Simulation summary

formula & symmetry & case & theory & result \\
\hline
α-Al$_2$O$_3$ & #167 & Ga–La defect pair (GaAl–LaAl), q = +1, S = 1/2, approximately C1 symmetry & HSE06 hybrid DFT & total net spin on aluminum atoms -0.01 electrons; total net spin on gallium atoms -0.01 electrons; total net spin on lanthanum atoms 0.02 electrons; total net spin on oxygen atoms 1.00 electrons \\
wurtzite AlN & #186 & Pt at the Al position (PtAl), q = 0, S = 3/2, approximately C_3v symmetry & HSE06 hybrid DFT & total net spin on aluminum atoms 0.15 electrons; total net spin on nitrogen atoms 1.33 electrons; total net spin on platinum atoms 1.52 electrons \\